First-principles data

DFT-r2SCAN gives Mg$_{15}$O$_{14}$ (P4/mmm, No. 123) (remark: with most of the surface rearranged) a percentage area of the main crystallographic form in the equilibrium habit of 89 %, a flatness of the Wulff construction of 16.28, an elongation of the equilibrium morphology of 1 and a sphericity of the equilibrium crystal shape of 0.34.
r²SCAN+rVV10 predicts that Sc$_{3}$Hf$_{2}$N$_{5}$ (I4/mmm, No. 139) (remark: 100% if the elements aren't told apart) has a percentage area of the main crystallographic form in the equilibrium habit of 66 %.
DFT-r2SCAN gives TlBO$_{2}$ (R-3c, No. 167) a percentage area of the main crystallographic form in the equilibrium habit of 86 %, a flatness of the Wulff construction of 2.3, an elongation of the equilibrium morphology of 1 and an E$_{form}$ (5 nm NP) of -1.910 eV per atom.
r²SCAN+rVV10 gives CsNi3In4 (R-3m) a percentage area of the main crystallographic form in the equilibrium habit of 81 % and an elongation of the equilibrium morphology of 1.
DFT-r2SCAN predicts that V$_{2}$W$_{2}$O$_{11}$ (Pbam, No. 55) (face: (0 0 1)) has a percentage area of the main crystallographic form in the equilibrium habit of 52 %, a flatness of the Wulff construction of 1.05 and a sphericity of the equilibrium crystal shape of 0.83.
r²SCAN+rVV10 gives GeSe (P6$_{3}$mc, No. 186) a percentage area of the main crystallographic form in the equilibrium habit of 64 %, an elongation of the equilibrium morphology of 1 and an E$_{form}$ (5 nm NP) of -0.070 eV per atom.
DFT-r2SCAN predicts that FeNi$_{3}$ (Pmmn, No. 59) (remark: 44% if the elements aren't told apart) has a percentage area of the main crystallographic form in the equilibrium habit of 30 %.
r²SCAN+rVV10 gives Bi$_{7}$InS$_{12}$ (Pm, No. 6) a percentage area of the main crystallographic form in the equilibrium habit of 38 % and an elongation of the equilibrium morphology of 1.08.